trigonal Si2CGe [P3m1], (11-20) surface plane, d_slab = 3.5 Å | PBE+D3(BJ) (remark: doubtful: it includes the strain energy of another functional's geometry) | surface energy: 0.58 J/m²
InGa4As5 [Imm2], (100) surface, 8.3 Å film | PET-OMat-S (machine-learned potential) | surface energy: 0.51 J/m²
tetragonal silver pertechnetate [I4_1/a], (001) surface plane, d_slab = 8.3 Å | SevenNet-0 (machine-learned potential) | surface energy: 0.12 J/m²
HfTiSi2 [P21/m], (010) surface, 7.4 Å film | PET-OMAD-S (machine-learned potential) | surface energy: 2.07 J/m²
tetragonal dimanganese arsenide, (001) surface plane, d_slab = 6.3 Å | DFT-PBEsol (remark: doubtful: it includes the strain energy of another functional's geometry) | surface energy: 1.30 J/m²
orthorhombic InGa2As3 [Imm2], (100) surface plane, d_slab = 6.1 Å | DFT-PBEsol (remark: doubtful: it includes the strain energy of another functional's geometry) | surface energy: 0.66 J/m²
tetragonal TaVRu2 [P4/mmm], (110) surface plane, d_slab = 8.3 Å | rSCAN (remark: doubtful: it includes the strain energy of another functional's geometry) | surface energy: 2.77 J/m²
matlockite PbFCl [P4/nmm], (100) surface, 4.0 Å film | SevenNet-0 (machine-learned potential) | surface energy: 0.13 J/m²
orthorhombic PtPdSi2 [Pmn2_1], (100) surface plane, d_slab = 3.6 Å | DFT-PBE (remark: doubtful: it includes the strain energy of another functional's geometry) | surface energy: 1.16 J/m²
cubic manganese metal [Fm-3m], (110) surface plane, d_slab = 13.5 Å | DFT-PBE (remark: doubtful: it includes the strain energy of another functional's geometry) | surface energy: 2.92 J/m²
TaC [F-43m], (110) surface, 8.5 Å film | WC (remark: doubtful: it includes the strain energy of another functional's geometry) | surface energy: 2.54 J/m²; vs experimental value: TaC (phase not stated): mean surface energy = 1.29 J/m² (1373 K)
Nb2WCrN2 [P4mm], (110) surface, 8.7 Å film | DFT-PBEsol (remark: doubtful: it includes the strain energy of another functional's geometry) | surface energy: 2.41 J/m²
NaC [I41/acd], (110) surface, 12.0 Å film | DFT-PBE | surface energy: 0.43 J/m²
monoclinic Sc2InGaN4 [P2_1/m], (010) surface plane, d_slab = 7.9 Å | PET-MAD-S 1.6 (machine-learned potential) | surface energy: 2.37 J/m²
tetragonal FeCo2 [I4/mmm], (001) surface plane, d_slab = 15.9 Å | PET-OMat-S (machine-learned potential) | surface energy: 2.69 J/m²
monoclinic GaAlO3 [Cc], (010) surface plane, d_slab = 11.2 Å | r²SCAN+rVV10 (remark: doubtful: it includes the strain energy of another functional's geometry) | surface energy: 1.30 J/m²
hexagonal tungsten mononitride [P6_3mc], (10-10) surface plane, d_slab = 10.1 Å | DFT-PBEsol (remark: doubtful: it includes the strain energy of another functional's geometry) | surface energy: 1.47 J/m²
rhombohedral Sr2OS [R-3m], (11-20) surface plane, d_slab = 5.9 Å | DFT-PBE | surface energy: 0.89 J/m²
Sn4PbS3Te2 [R3m], (11-20) surface, 8.6 Å film | PET-OMAD-S (machine-learned potential) | surface energy: 0.27 J/m²
orthorhombic cesium triiodide [Pnma], (001) surface plane, d_slab = 15.1 Å | PET-OMat-S (machine-learned potential) | surface energy: 0.05 J/m²
trigonal InGaAl2P4 [P3m1], (11-20) surface plane, d_slab = 3.9 Å | SevenNet-0 (machine-learned potential) | surface energy: 0.54 J/m²
alpha-MoB2 [P6/mmm], (11-20) surface, 4.5 Å film | DFT-PBEsol | surface energy: 2.63 J/m²
CoPtSi2 [Pmc21], (010) surface, 11.8 Å film | DFT-r2SCAN | surface energy: 2.23 J/m²
Zr2Au [I4/mmm], (100) surface, 8.3 Å film | DFT-PBE | surface energy: 1.73 J/m²
rock-salt vanadium monocarbide, (001) surface plane, d_slab = 18.8 Å | PET-MAD-S 1.6 (machine-learned potential) | surface energy: 1.25 J/m²; vs experimental value: VC (Fm-3m): mean surface energy = 1.35 J/m²
orthorhombic PdNiSi2 [Pmn2_1], (010) surface plane, d_slab = 10.9 Å | SevenNet-l3i5 (machine-learned potential) | surface energy: 1.27 J/m²
monoclinic LiYO2 [P21/c], (010) surface, 6.1 Å film | DFT-PBE (remark: doubtful: it includes the strain energy of another functional's geometry) | surface energy: 1.32 J/m²
trigonal palladium ditelluride [P-3m1], (10-10) surface plane, d_slab = 14.0 Å | DFT-PBEsol | surface energy: 0.56 J/m²
fcc scandium dihydride, (110) surface plane, d_slab = 8.4 Å | DFT (LDA) (remark: doubtful: it includes the strain energy of another functional's geometry) | surface energy: 1.56 J/m²
molybdenum, (111) surface plane, d_slab = 6.4 Å | spline MEAM (force field) | surface energy: 3.22 J/m²; vs experimental value: Mo (bcc, Im-3m): mean surface energy = 2.2 J/m²
hexagonal zirconium mononitride [P6_3/mmc], (10-10) surface plane, d_slab = 8.2 Å | rVV10 (remark: doubtful: it includes the strain energy of another functional's geometry) | surface energy: 2.27 J/m²
wurtzite indium(III) arsenide [P6_3mc], (10-10) surface plane, d_slab = 3.7 Å | DFT-PBEsol | surface energy: 0.42 J/m²; vs experimental value: InAs (F-43m): surface energy = 0.43 J/m² (single crystal, (110) face, indentation)